First-principles data

gas-phase electron-impact dissociative ionization e + RuF(NH2) → Ru(NH2)⁺ + F + 2e by CCSD(T)//ωB97X-D3(BJ) (remark: not checked against measurements) => thermochemical threshold energy at 0 K 12.39 eV
dissociative electron attachment to gas-phase InFBr2 yielding InBr2⁻ + F by PBE0-D3(BJ)//ωB97X-D3(BJ) (remark: not checked against measurements) => thermochemical threshold energy at 0 K 1.07 eV
gas-phase dissociative electron attachment e⁻ + Sn(OH)(OiPr) → Sn(OiPr) + OH⁻ by ωB97M-V//ωB97X-D3(BJ) (remark: not checked against measurements) => thermochemical threshold energy at 0 K 2.38 eV
gas-phase DEA reaction MoCl(CO)4 + e⁻ → Mo(CO)4 + Cl⁻ by B2GP-PLYP-D3(BJ)//ωB97X-D3(BJ) (remark: not checked against measurements) => thermochemical threshold energy at 0 K -0.54 eV
the gas-phase dissociative ionization e⁻ + NbF → Nb + F⁺ + 2 e⁻ by ωB97M-V//ωB97X-D3(BJ) (remark: not checked against measurements) => thermochemical threshold energy at 0 K 23.31 eV
the gas-phase dissociative electron attachment e⁻ + IrCp(chd) → Ir(chd) + Cp⁻, chd: 1,3-cyclohexadiene by r2SCAN-D4//ωB97X-D3(BJ) (remark: not checked against measurements) => thermochemical threshold energy at 0 K 3.52 eV
gas-phase electron-impact dissociative ionization e + BBr2I → BBr2⁺ + I + 2e by B2GP-PLYP-D3(BJ)//ωB97X-D3(BJ) (remark: not checked against measurements) => thermochemical threshold energy at 0 K 10.44 eV
gas-phase dissociative electron attachment e⁻ + SiMe4 → SiMe3⁻ + CH3 by PBE0-D3(BJ)//ωB97X-D3(BJ) (remark: not checked against measurements) => thermochemical threshold energy at 0 K 3.07 eV
gas-phase dissociative ionization e⁻ + Si(nPr)(OMe) → Si(nPr)⁺ + OCH3 + 2 e⁻ by r2SCAN-D4//ωB97X-D3(BJ) (remark: not checked against measurements) => thermochemical threshold energy at 0 K 11.14 eV
dissociative electron attachment to gas-phase SiH2(OH2) giving SiH(OH2)⁻ (a weakly bound complex of fragments) + H by PBE0-D3(BJ)//ωB97X-D3(BJ) (remark: not checked against measurements) => thermochemical threshold energy at 0 K 1.98 eV
gas-phase ion-pair formation e⁻ + GaMe3(OH2) → GaMe2(OH2)⁺ + CH3⁻ + e⁻ by B2GP-PLYP-D3(BJ)//ωB97X-D3(BJ) (remark: not checked against measurements) => thermochemical threshold energy at 0 K 8.32 eV
gas-phase DEA reaction VOF3 + e⁻ → VOF2 + F⁻ by r2SCAN-D4//ωB97X-D3(BJ) (remark: not checked against measurements) => thermochemical threshold energy at 0 K 2.08 eV
I⁻ + CFBr⁺ ion-pair channel of gas-phase CFBrI under electron impact by CCSD(T)//ωB97X-D3(BJ) (remark: not checked against measurements) => thermochemical threshold energy at 0 K 8.14 eV
gas-phase reaction e + SO2Cl2 → SOCl2 + O⁺ + 2e by CCSD(T)//ωB97X-D3(BJ) (remark: not checked against measurements) => thermochemical threshold energy at 0 K 17.49 eV
gas-phase dissociative ionization e⁻ + SiMe3(NCO) → SiMe2(NCO)⁺ + CH3 + 2 e⁻ by CCSD(T)//ωB97X-D3(BJ) (remark: not checked against measurements) => thermochemical threshold energy at 0 K 10.54 eV
the gas-phase dissociative ionization e⁻ + SiH3Br → SiH2Br⁺ + H + 2 e⁻ by B2GP-PLYP-D3(BJ)//ωB97X-D3(BJ) (remark: not checked against measurements) => thermochemical threshold energy at 0 K 11.50 eV
the gas-phase dissociative ionization e⁻ + MgBr(OH) → MgBr + OH⁺ + 2 e⁻ by B2GP-PLYP-D3(BJ)//ωB97X-D3(BJ) (remark: not checked against measurements) => thermochemical threshold energy at 0 K 17.49 eV
NCO⁻ + MoF5 fragmentation channel in DEA to gaseous MoF5(NCO) by ωB97M-V//ωB97X-D3(BJ) (remark: not checked against measurements; far from the other functionals) => thermochemical threshold energy at 0 K -1.30 eV
the gas-phase ion-pair formation e⁻ + ZnMe(SiH3) → Zn(SiH3)⁺ + CH3⁻ + e⁻ by CCSD(T)//ωB97X-D3(BJ) (remark: not checked against measurements) => thermochemical threshold energy at 0 K 9.89 eV
electron-induced cleavage of a free MoOCl(OH) molecule into neutral MoOCl, the OH⁺ fragment ion and 2 outgoing electrons by B2GP-PLYP-D3(BJ)//ωB97X-D3(BJ) (remark: not checked against measurements) => thermochemical threshold energy at 0 K 17.52 eV
gas-phase dissociative electron attachment e⁻ + MoCl(PMe3)2 → Mo(PMe3)2⁻ + Cl by B2GP-PLYP-D3(BJ)//ωB97X-D3(BJ) (remark: not checked against measurements; a ground state's spin is unsure) => thermochemical threshold energy at 0 K 5.16 eV
gas-phase dissociative electron attachment e⁻ + AsEt → As⁻ + C2H5 by ωB97M-V//ωB97X-D3(BJ) (remark: not checked against measurements) => thermochemical threshold energy at 0 K 1.46 eV
gas-phase dissociative ionization e⁻ + MoCl4(OtBu) → MoCl3(OtBu) + Cl⁺ + 2 e⁻ by B2GP-PLYP-D3(BJ)//ωB97X-D3(BJ) (remark: not checked against measurements) => thermochemical threshold energy at 0 K 15.48 eV
gas-phase dissociative ionization e⁻ + WF5(NHMe) → WF5 + NHMe⁺ (rearranged) + 2 e⁻ by B2GP-PLYP-D3(BJ)//ωB97X-D3(BJ) (remark: not checked against measurements) => thermochemical threshold energy at 0 K 9.39 eV
electron-induced cleavage of a free ReO3(OH) molecule into neutral ReO3, the OH⁺ fragment ion and 2 outgoing electrons by PBE0-D3(BJ)//ωB97X-D3(BJ) (remark: not checked against measurements) => thermochemical threshold energy at 0 K 17.52 eV
Cl⁻ + GeH2F⁺ ion-pair channel of gas-phase GeH2FCl under electron impact by r2SCAN-D4//ωB97X-D3(BJ) (remark: not checked against measurements) => thermochemical threshold energy at 0 K 8.96 eV
the gas-phase dissociative ionization e⁻ + B(vinyl) → B + C2H3⁺ + 2 e⁻ by r2SCAN-D4//ωB97X-D3(BJ) (remark: not checked against measurements) => thermochemical threshold energy at 0 K 12.78 eV
gas-phase dissociative electron attachment e⁻ + Si(CH2SiMe3)Cl3 → Si(CH2SiMe3)Cl2 + Cl⁻ by r2SCAN-D4//ωB97X-D3(BJ) (remark: not checked against measurements) => thermochemical threshold energy at 0 K 1.08 eV
gas-phase electron-impact dissociative ionization e + CHF3 → CHF2⁺ + F + 2e by r2SCAN-D4//ωB97X-D3(BJ) => thermochemical threshold energy at 0 K 14.10 eV
dissociative ionization of gaseous SnF by electron impact to give Sn + F⁺ + 2 e⁻ by ωB97M-V//ωB97X-D3(BJ) (remark: not checked against measurements; an atom's spin-orbit lowering may be too small) => thermochemical threshold energy at 0 K 22.36 eV
electron-induced cleavage of a free W(CO)5(OH2) molecule into neutral W(CO)4(OH2), the CO⁺ fragment ion and 2 outgoing electrons by B2GP-PLYP-D3(BJ)//ωB97X-D3(BJ) (remark: not checked against measurements) => thermochemical threshold energy at 0 K 15.77 eV
the gas-phase dissociative ionization e⁻ + WClBr3 → WClBr2 + Br⁺ + 2 e⁻ by r2SCAN-D4//ωB97X-D3(BJ) (remark: not checked against measurements) => thermochemical threshold energy at 0 K 15.28 eV